DFT results

ZrTiS4Br4 in C2 by r²SCAN+D3(BJ)-ATM => ΔEf -1.4 eV atom⁻¹
V2SiMoC4 in P3m1 by DFT-PBEsol => ΔEf 0.2 eV atom⁻¹
PdAl4Si in R-3m by DFT-PBEsol => ΔEf -0.3 eV atom⁻¹
CuAgCdGeTe4 in I-4 by rev-vdW-DF2 => ΔEf -0.1 eV atom⁻¹
CsKLi2Cl4 in Cmmm by MACE-MPA-0 (machine-learned potential) => ΔEf -1.7 eV atom⁻¹
KAlS2 in C2 by DFT (r2SCAN) => ΔEf -1.5 eV atom⁻¹
tI16-B2CO by DFT (LDA) => ΔEf -1.1 eV atom⁻¹
LiZnAs in P4/nmm by DFT-PBEsol => ΔEf -0.4 eV atom⁻¹
CdHOF in Pmn21 by DFT (LDA) => ΔEf -1.9 eV atom⁻¹
Ga6AsP2Sb3 in C2/m by BEEF-vdW => ΔEf 0.0 eV atom⁻¹
Sn2CP4 in Aea2 by LAK (remark: doubtful: it includes the strain energy of another functional's geometry) => ΔEf 0.4 eV atom⁻¹
Hg4STe3 in Amm2 by DFT (r2SCAN) => ΔEf -0.2 eV atom⁻¹
In3NbO4 in Imm2 by DFT-PBEsol => ΔEf -1.5 eV atom⁻¹
MgBe3Se4 in P63mc by mBEEF (remark: doubtful: it includes the strain energy of another functional's geometry) => ΔEf -1.0 eV atom⁻¹
MoAu2 in C2/c by hybrid DFT (HSE06) (remark: doubtful: it includes the strain energy of another functional's geometry) => ΔEf 0.4 eV atom⁻¹
ZrTaV10 in C2/m by DFT-PBEsol => ΔEf 0.1 eV atom⁻¹
HfAlS in P4/nmm by hybrid DFT (HSE06) (remark: doubtful: it includes the strain energy of another functional's geometry) => ΔEf -1.0 eV atom⁻¹
SrPdO3 in P6322 by DFT (LDA) => ΔEf -1.8 eV atom⁻¹
CdHg4Se2STe2 in Cm by r²SCAN+D3(BJ)-ATM+SOC (remark: doubtful: it includes the strain energy of another functional's geometry) => ΔEf -0.3 eV atom⁻¹
Sn2Pb9Si in P3m1 by hybrid DFT (HSE06) => ΔEf 0.3 eV atom⁻¹
MgSi2 in R-3m by DFT (LDA) => ΔEf 0.0 eV atom⁻¹
AgInSe in Cmcm by BEEF-vdW => ΔEf -0.1 eV atom⁻¹
La2Ag3Al in Cm by DFT-PBEsol => ΔEf -0.3 eV atom⁻¹
Sn2Pb2SeTe3 in R3m by r²SCAN+rVV10 => ΔEf -0.4 eV atom⁻¹